Calculated properties

DFT (r2SCAN) predicts that Nb5V5Ge6 (space group Amm2) has a formation enthalpy of -0.48 eV per atom.